| formula | symmetry | method | remark | net spin moment [μB per atom] |
|---|---|---|---|---|
| Sr5Cu2O8 (strontium copper oxide) | I4/mmm | r²SCAN | - | 0.00 |
| A15 Mo3Si | Pm-3n | r²SCAN | - | 0.00 |
| CaCuSn3 | Cmmm | r²SCAN+rVV10 | - | 0.00 |
| Ru-Rh compound RuRh5 | Cmmm | r²SCAN | - | 0.00 |
| SnGe4Te4Se | R3m | r²SCAN+rVV10 | - | 0.00 |
| Ba2Zn3Si (barium zinc silicide) | Fmmm | r²SCAN | - | 0.00 |
| La3Re2O9 | P-1 | r²SCAN+rVV10 | - | 0.00 |
| thallium pyrovanadate | P-3m1 | r²SCAN | - | 0.00 |
| Zr7GeV16O56 | R-3 | PBE0 | - | 0.00 |
| Dy6WO12 | R-3 | r²SCAN+rVV10 | 4f moments left out | 0.00 |
| Na24Er7YBr48 (sodium erbium yttrium bromide) | P-1 | r²SCAN+rVV10 | 4f moments left out | 0.00 |
| Sr16ZrSn15O48 (strontium zirconium tin oxide) | I4/m | HSE | - | 0.00 |
| Ga4GeSb2Se | I-4 | r²SCAN | - | 0.00 |
| BaAuSb (barium gold antimonide) | P6_3/mmc | r²SCAN | - | 0.00 |
| BaCu4As2 | R-3m | GGA-PBEsol | - | 0.00 |
| CsHf2Sb3O12 | R-3c | r²SCAN | - | 0.00 |
| orthorhombic perovskite terbium cobaltite | - | r²SCAN | 4f moments left out | 0.00 |
| sulfur tetrafluoride | P2_12_12_1 | r²SCAN+rVV10 | - | 0.00 |
| Sc4TeS2 | Cmcm | r²SCAN+rVV10 | - | 0.00 |
| LaNi5As3 (lanthanum nickel arsenide) | Cmcm | r²SCAN | - | 0.00 |
| Cu2GaAlSe4 | I-4 | HSE | - | 0.00 |
| Nb-Ru compound Nb4Ru | R-3m | r²SCAN | - | 0.00 |
| CdI2-type hafnium ditelluride | - | r²SCAN+rVV10 | - | 0.00 |
| LiMn2O3 (lithium manganese oxide) | P1 | r²SCAN+U | - | 0.00 |
| Sc2HfN3 | P-3m1 | GGA-PBEsol | - | 0.00 |
| Ca3AlSb3 (calcium aluminum antimonide) | Pnma | HSE | - | 0.00 |
| YVB4 (yttrium vanadium boride) | Pbam | r²SCAN | - | 0.00 |
| TiCrAs (titanium chromium arsenide) | P-62m | GGA-PBEsol | - | 0.00 |
| stannite Cu2CdSiTe4 | I-42m | r²SCAN | - | 0.00 |
| Ca3Bi2Se6 | R-3m | r²SCAN+rVV10 | - | 0.00 |
| orthorhombic CaCl2 | Pnnm | r²SCAN | - | 0.00 |
| Cu2ZnGeSeS3 | Cm | r²SCAN | - | 0.00 |